[LDA] stannite Cu2ZnSiTe4 [I-42m], Mo substituting for Si, 1 in 5: calculated HOMO-LUMO gap = 0.141 eV
[rVV10] BSF [Amm2], neutral S interstitial, 24-atom cell, from the pure elements: energy of formation = 0.96 eV
[r²SCAN] YTe2 [P4/nmm], (100) face, film 11.0 angstroms in thickness: specific surface energy = 0.43 J/m²
[HSE06] InSb5Se4Te5, isolated sheet (remark: doubtful): conduction band minimum below the vacuum level = 4.36 eV
[r²SCAN] PdNiGe [P4/nmm], neutral Ge-on-Pd antisite (GePd), periodic cell with 24 atoms: D(E) averaged from about 0.4 eV below to about 0.4 eV above E_F = 0.350 states/eV per atom
[HSE06] CsRu2As2 [I4/mmm], (101) face, film 11.6 angstroms in thickness: calculated band gap = 0.00 eV
[HISS+SOC] LiAuC2 [P-6m2], (11-20) face, film 16.9 angstroms in thickness: ionization potential = 6.92 eV
[PBEsol] Ca3Mg2Cu2P4 [P-3m1], neutral P monovacancy (VP) (7-fold site), periodic cell with 33 atoms (remark: doubtful): total spin moment per cell = 0.256 Bohr magnetons, largest atomic spin magnetic moment = 0.008 Bohr magnetons